First-principles data

- AgCu2PS4 (Pmn21): r2SCAN low-frequency dielectric constant 9.5
- NaGeBO4 (#82): r2SCAN formation energy from the elements -2.19 eV/atom
- hafnium aluminum carbide Hf3Al4C6 (#166): r2SCAN V/N 11.9 Å^3/atom
- cesium molybdenum bromide Cs3Mo2Br9 (#194): r2SCAN+U+rVV10 calculated Kane energy parameter of the lowest vertical band-to-band transition 0.00 eV, calculated absorption onset relative to the band gap 0.25 eV